{"formula": "Cd2AsCl", "sg": "R3m, rhombohedral", "case": "S incorporated on the As sublattice, under +2.4% of biaxial strain in the (0001) plane (on the ordered crystal's own axes), 12.5% S", "xc": "DFT-PBEsol", "lattice constant a [Å]": 4.509, "lattice constant c [Å]": 19.85, "mean distance from the doped site to its 4 nearest neighbours [Å]": 2.604, "change in volume per atom [%]": -0.655}
{"formula": "ordered In0.5Ga0.5Sb", "sg": "P3m1, trigonal", "xc": "DFT-PBEsol", "lattice constant a [Å]": 4.455, "lattice constant c [Å]": 7.356}
{"formula": "GaInPAs", "sg": "P1, triclinic", "xc": "DFT-PBE", "lattice constant a [Å]": 4.132, "lattice constant b [Å]": 7.171, "lattice constant c [Å]": 10.92}
{"formula": "FeCo2Pt", "sg": "Pmmm", "xc": "DFT-PBEsol", "lattice constant a [Å]": 2.617, "lattice constant b [Å]": 3.511, "lattice constant c [Å]": 5.202, "density [g/cm³]": 12.81, "mean distance to the nearest neighbour [Å]": 2.473, "shortest distance between two atoms [Å]": 2.398}
{"formula": "shandite Sn2Ni3S2", "case": "Ti incorporated on the Sn sublattice (8-fold site), 1 in 8", "xc": "DFT-PBEsol", "lattice constant a [Å]": 5.422, "lattice constant c [Å]": 12.77, "mean distance from the doped site to its 8 nearest neighbours [Å]": 2.674, "change in volume per atom [%]": -2.046}
{"formula": "Ni", "sg": "Fm-3m", "xc": "DFT-PBEsol", "lattice constant a [Å]": 3.463, "density [g/cm³]": 9.383, "mean distance to the nearest neighbour [Å]": 2.449, "mean distance from Ni to its 12 nearest neighbours [Å]": 2.449, "experiment": "a = 3.52 Å (fcc, 298 K), density 8.902 g/cm³ (at STP)"}
{"formula": "Sn2CGe", "sg": "P-4m2, tetragonal", "case": "Sb incorporated on the Ge sublattice, 1 in 8", "xc": "DFT-PBE", "lattice constant a [Å]": 3.993, "lattice constant c [Å]": 5.775, "mean distance from the doped site to its 4 nearest neighbours [Å]": 2.785, "change in volume per atom [%]": 1.924}
{"formula": "rutile magnesium fluoride", "sg": "P42/mnm, tetragonal", "xc": "DFT-PBEsol", "lattice constant a [Å]": 4.626, "lattice constant c [Å]": 3.055, "density [g/cm³]": 3.165, "mean distance to the nearest neighbour [Å]": 1.984, "shortest distance between two atoms [Å]": 1.984, "experiment": "a = 4.623, c = 3.052 Å (tetragonal, 298 K), density 3.1 g/cm³ (sellaite)"}